Simulation summary

Ni$_{3}$Ga$_{2}$Te$_{2}$ [R$\bar{3}$m] was studied in r2SCAN meta-GGA, where its formation energy from the elements equals -0.26 eV per atom.

ZrSi [Cmmm] was studied in r2SCAN meta-GGA, where its formation energy from the elements equals -0.66 eV per atom. Experimentally, ZrSi (phase not stated) has a formation enthalpy of -35.4 kcal/mol (298 K).

Within r2SCAN meta-GGA, L21 Au$_{2}$HfIn is found to have a formation energy from the elements of -0.44 eV per atom.

KCuZrSe3 [Cmcm] was studied in r2SCAN meta-GGA, where its formation energy from the elements equals -1.33 eV per atom.

L12 Ni$_{3}$Pt was studied in r2SCAN meta-GGA, where its formation energy from the elements equals -0.09 eV per atom.

Within r2SCAN meta-GGA, CsPt$_{5}$PbTe$_{2}$ [Cmmm] is found to have a formation energy from the elements of -0.38 eV per atom.

SrTbIr4 [R-3m] was studied in r2SCAN meta-GGA, where its formation energy from the elements equals -0.63 eV per atom.

Within r2SCAN meta-GGA, Ir$_{3}$AsP [I4/mmm] is found to have a formation energy from the elements of -0.30 eV per atom.